Calculations on stannite CuZn<sub>2</sub>GaSe<sub>4</sub> with PBEsol+D3(BJ) yield a theoretical band gap of 0.5 eV.

Calculations on TiNbB<sub>2</sub> in Pm with HSE06 yield a theoretical band gap of 0.0 eV.

With HSE06, we obtain for ordered ZnS<sub>0.4</sub>Se<sub>0.2</sub>Te<sub>0.4</sub> in R3m a theoretical band gap of 1.3 eV.

With r2SCAN+D3(BJ), we obtain for ordered AlTe<sub>0.25</sub>Se<sub>0.25</sub>S<sub>0.5</sub> in R3m (at a pressure of 2 GPa) a theoretical band gap of 0.7 eV.

With HSE12s, we obtain for NbAl in Pnma a theoretical band gap of 0.0 eV.

Calculations on Heusler LuCu2In in Fm-3m with HSE06 yield a theoretical band gap of 0.0 eV.

With PBEsol, we obtain for MnCuGa in P6<sub>3</sub>/mmc ((11-20)-plane biaxial strain: +2.4%) a theoretical band gap of 0.0 eV.

With HSE06, we obtain for GaAsSSe3 in P1 a theoretical band gap of 1.9 eV.

With PBEsol+SOC, we obtain for MnInNO in Pmc2<sub>1</sub> (remark: not the ground state) a theoretical band gap of 0.0 eV.

With vdW-DF2, we obtain for ordered Mg<sub>0.2</sub>Zn<sub>0.8</sub>S<sub>0.6</sub>Se<sub>0.4</sub> in R3m a theoretical band gap of 1.0 eV.

With DD-RSH-CAM, we obtain for ordered Zn<sub>0.5</sub>Cd<sub>0.5</sub>HOCl in P3m1 a theoretical band gap of 5.8 eV.

Calculations on WPd4 in R-3m with HISS yield a theoretical band gap of 0.0 eV.

Calculations on Sc6InAgZn4 in I4/mmm with LDA yield a theoretical band gap of 0.0 eV.

With PBEsol, we obtain for YAu2 in I4/mmm a theoretical band gap of 0.0 eV.

With DD-RSH-CAM, we obtain for Ga<sub>2</sub>AlBP<sub>4</sub> in Amm2 (uniaxial strain ε = -4.5% along [010]) a theoretical band gap of 1.3 eV.

With HISS, we obtain for Li<sub>2</sub>BaSiS<sub>4</sub> in I-42m a theoretical band gap of 4.1 eV.